Computed values

compound  symmetry  case  functional  remark  result
α-Al₂O₃  R3̄c, No. 167  vacancy–hafnium complex (VAl–HfAl), in its lowest form at each charge  hybrid DFT (HSE06)  not checked against measurements  relaxation volume (charge -1, Fermi level at the valence band top) 13.2 Å³; relaxation volume (charge -1, Fermi level at the conduction band bottom) 5.0 Å³
pristine Pt(111) surface  -  reaction CCTBA → CO* + C11H10Co2O5* (dissociative adsorption), 1.07 nm² cell  RPBE//r2SCAN+rVV10  not checked against measurements; its electronic state is in doubt  adsorption energy before reaction (negative if bound) 0.15 eV; reaction energy (from the separated reactants to the product) -0.08 eV; reaction energy (from the separated reactants to the product, at the best site found) -1.39 eV
intergranular diffusion of Nb along the Σ5 (310)[001] symmetrical tilt boundary in fcc Rh  -  -  DFT (r2SCAN)  this method missed its lab check  activation energy including any defect formation (along [1-30]) 1.76 eV
Si-doped BAs (F-43m, 5.7×10²⁰ cm⁻³, 1.56% of B sites substituted)  -  periodic array of neutral dopants, at the undoped r2SCAN lattice, no spin-orbit coupling  LAK on r2SCAN geometries  not checked against measurements  Fermi level above the conduction band edge (undoped host with as many electrons in rigid bands) 0.193 eV; density of states at the Fermi level (undoped host with as many electrons in rigid bands) 4.7e+21 per eV per cm³